Within r2SCAN, Ni2CoCuSn4 (space group P-3m1, No. 164) is found to have a c33 of 204.6 GPa, a c44 of 76.49 GPa, a Hill-averaged Poisson ratio of 0.301, a longitudinal wave speed cL in a polycrystal of 4.716 km/s, a polycrystalline transverse sound velocity of 2.517 km/s and a Debye temperature from elastic constants of 323.7 K.

Sn2PtS6 (space group C2/m, No. 12) was studied in PET-OMat-S+D3(BJ) (machine-learned potential), where its average volume per atom equals 20.7 Å³ per atom.